Computed values

pyrochlore Dy2Sn2O7
functional: r2SCAN
one-dimensional r.m.s. amplitude of vibration of dysprosium atoms at 0 K: 0.032 angstrom
one-dimensional r.m.s. amplitude of vibration of tin atoms at 0 K: 0.028 angstrom
one-dimensional r.m.s. amplitude of vibration of oxygen atoms at 0 K: 0.054 angstrom

GaTe (R3m, #160)
functional: r2SCAN+rVV10
one-dimensional r.m.s. amplitude of vibration of gallium atoms at 0 K: 0.046 angstrom
one-dimensional r.m.s. amplitude of vibration of tellurium atoms at 0 K: 0.041 angstrom

Rb2Ni(H2P2O7)2·2H2O (P-1)
functional: r2SCAN+U
one-dimensional r.m.s. amplitude of vibration of rubidium atoms at 0 K: 0.056 angstrom
one-dimensional r.m.s. amplitude of vibration of nickel atoms at 0 K: 0.045 angstrom
one-dimensional r.m.s. amplitude of vibration of hydrogen atoms at 0 K: 0.131 angstrom
one-dimensional r.m.s. amplitude of vibration of phosphorus atoms at 0 K: 0.046 angstrom
one-dimensional r.m.s. amplitude of vibration of oxygen atoms at 0 K: 0.067 angstrom

BaCaZnP2 (Cmc21)
functional: r2SCAN+rVV10
one-dimensional r.m.s. amplitude of vibration of barium atoms at 0 K: 0.040 angstrom
one-dimensional r.m.s. amplitude of vibration of calcium atoms at 0 K: 0.054 angstrom
one-dimensional r.m.s. amplitude of vibration of zinc atoms at 0 K: 0.048 angstrom
one-dimensional r.m.s. amplitude of vibration of phosphorus atoms at 0 K: 0.054 angstrom

Sr2TiO(PO4)2 (Cc, #9)
functional: r2SCAN
one-dimensional r.m.s. amplitude of vibration of strontium atoms at 0 K: 0.043 angstrom
one-dimensional r.m.s. amplitude of vibration of titanium atoms at 0 K: 0.039 angstrom
one-dimensional r.m.s. amplitude of vibration of phosphorus atoms at 0 K: 0.039 angstrom
one-dimensional r.m.s. amplitude of vibration of oxygen atoms at 0 K: 0.058 angstrom

CdBeS2 (I-42d, #122)
functional: r2SCAN
one-dimensional r.m.s. amplitude of vibration of cadmium atoms at 0 K: 0.043 angstrom
one-dimensional r.m.s. amplitude of vibration of beryllium atoms at 0 K: 0.068 angstrom
one-dimensional r.m.s. amplitude of vibration of sulfur atoms at 0 K: 0.049 angstrom

SrPuO4 (C2/m)
functional: r2SCAN
one-dimensional r.m.s. amplitude of vibration of strontium atoms at 0 K: 0.038 angstrom
one-dimensional r.m.s. amplitude of vibration of plutonium atoms at 0 K: 0.025 angstrom
one-dimensional r.m.s. amplitude of vibration of oxygen atoms at 0 K: 0.057 angstrom

Sc3S2 (R-3m)
functional: r2SCAN
one-dimensional r.m.s. amplitude of vibration of scandium atoms at 0 K: 0.048 angstrom
one-dimensional r.m.s. amplitude of vibration of sulfur atoms at 0 K: 0.047 angstrom

Y2GeO5 (Pnma, #62)
functional: r2SCAN
one-dimensional r.m.s. amplitude of vibration of yttrium atoms at 0 K: 0.034 angstrom
one-dimensional r.m.s. amplitude of vibration of germanium atoms at 0 K: 0.033 angstrom
one-dimensional r.m.s. amplitude of vibration of oxygen atoms at 0 K: 0.054 angstrom

Na3BN2 (P21/c, #14)
functional: r2SCAN
one-dimensional r.m.s. amplitude of vibration of sodium atoms at 0 K: 0.066 angstrom
one-dimensional r.m.s. amplitude of vibration of boron atoms at 0 K: 0.060 angstrom
one-dimensional r.m.s. amplitude of vibration of nitrogen atoms at 0 K: 0.066 angstrom

Mg3V2O8 (Cmce)
functional: r2SCAN
one-dimensional r.m.s. amplitude of vibration of magnesium atoms at 0 K: 0.051 angstrom
one-dimensional r.m.s. amplitude of vibration of vanadium atoms at 0 K: 0.036 angstrom
one-dimensional r.m.s. amplitude of vibration of oxygen atoms at 0 K: 0.055 angstrom

Cs2Ni3Se4 (Fmmm, #69)
functional: r2SCAN+rVV10
one-dimensional r.m.s. amplitude of vibration of cesium atoms at 0 K: 0.047 angstrom
one-dimensional r.m.s. amplitude of vibration of nickel atoms at 0 K: 0.045 angstrom
one-dimensional r.m.s. amplitude of vibration of selenium atoms at 0 K: 0.043 angstrom

RaAl4S7 (Pmn21, #31)
functional: r2SCAN
one-dimensional r.m.s. amplitude of vibration of radium atoms at 0 K: 0.043 angstrom
one-dimensional r.m.s. amplitude of vibration of aluminum atoms at 0 K: 0.052 angstrom
one-dimensional r.m.s. amplitude of vibration of sulfur atoms at 0 K: 0.055 angstrom

Cs3Bi2 (C2/c, #15)
functional: r2SCAN+rVV10
one-dimensional r.m.s. amplitude of vibration of cesium atoms at 0 K: 0.055 angstrom
one-dimensional r.m.s. amplitude of vibration of bismuth atoms at 0 K: 0.046 angstrom

IrSe2F (R3m, #160)
functional: r2SCAN+rVV10
one-dimensional r.m.s. amplitude of vibration of iridium atoms at 0 K: 0.030 angstrom
one-dimensional r.m.s. amplitude of vibration of selenium atoms at 0 K: 0.038 angstrom
one-dimensional r.m.s. amplitude of vibration of fluorine atoms at 0 K: 0.082 angstrom

MgGaO(BO3) (Pnma)
functional: r2SCAN
one-dimensional r.m.s. amplitude of vibration of magnesium atoms at 0 K: 0.049 angstrom
one-dimensional r.m.s. amplitude of vibration of gallium atoms at 0 K: 0.036 angstrom
one-dimensional r.m.s. amplitude of vibration of boron atoms at 0 K: 0.050 angstrom
one-dimensional r.m.s. amplitude of vibration of oxygen atoms at 0 K: 0.052 angstrom

Tl2Zr3OF12 (R-3m, #166)
functional: r2SCAN
one-dimensional r.m.s. amplitude of vibration of thallium atoms at 0 K: 0.046 angstrom
one-dimensional r.m.s. amplitude of vibration of zirconium atoms at 0 K: 0.033 angstrom
one-dimensional r.m.s. amplitude of vibration of oxygen atoms at 0 K: 0.053 angstrom
one-dimensional r.m.s. amplitude of vibration of fluorine atoms at 0 K: 0.063 angstrom

Ir3Si (I4/mcm, #140)
functional: r2SCAN
one-dimensional r.m.s. amplitude of vibration of iridium atoms at 0 K: 0.027 angstrom
one-dimensional r.m.s. amplitude of vibration of silicon atoms at 0 K: 0.048 angstrom

La2Pd2O7 (Fd-3m)
functional: r2SCAN
one-dimensional r.m.s. amplitude of vibration of lanthanum atoms at 0 K: 0.034 angstrom
one-dimensional r.m.s. amplitude of vibration of palladium atoms at 0 K: 0.029 angstrom
one-dimensional r.m.s. amplitude of vibration of oxygen atoms at 0 K: 0.055 angstrom

ScNbCo2Bi2 (Pmn21)
functional: r2SCAN
one-dimensional r.m.s. amplitude of vibration of scandium atoms at 0 K: 0.044 angstrom
one-dimensional r.m.s. amplitude of vibration of niobium atoms at 0 K: 0.034 angstrom
one-dimensional r.m.s. amplitude of vibration of cobalt atoms at 0 K: 0.039 angstrom
one-dimensional r.m.s. amplitude of vibration of bismuth atoms at 0 K: 0.029 angstrom

PtTe (R-3m, #166)
functional: r2SCAN+rVV10
one-dimensional r.m.s. amplitude of vibration of platinum atoms at 0 K: 0.031 angstrom
one-dimensional r.m.s. amplitude of vibration of tellurium atoms at 0 K: 0.036 angstrom

La2Co2AlC (Immm, #71)
functional: r2SCAN
one-dimensional r.m.s. amplitude of vibration of lanthanum atoms at 0 K: 0.038 angstrom
one-dimensional r.m.s. amplitude of vibration of cobalt atoms at 0 K: 0.045 angstrom
one-dimensional r.m.s. amplitude of vibration of aluminum atoms at 0 K: 0.054 angstrom
one-dimensional r.m.s. amplitude of vibration of carbon atoms at 0 K: 0.060 angstrom

Ca3BiP (Pnma)
functional: r2SCAN+rVV10
one-dimensional r.m.s. amplitude of vibration of calcium atoms at 0 K: 0.059 angstrom
one-dimensional r.m.s. amplitude of vibration of bismuth atoms at 0 K: 0.040 angstrom
one-dimensional r.m.s. amplitude of vibration of phosphorus atoms at 0 K: 0.052 angstrom

ZnCoP2O7 (P21/c)
functional: r2SCAN+U
one-dimensional r.m.s. amplitude of vibration of zinc atoms at 0 K: 0.043 angstrom
one-dimensional r.m.s. amplitude of vibration of cobalt atoms at 0 K: 0.042 angstrom
one-dimensional r.m.s. amplitude of vibration of phosphorus atoms at 0 K: 0.039 angstrom
one-dimensional r.m.s. amplitude of vibration of oxygen atoms at 0 K: 0.057 angstrom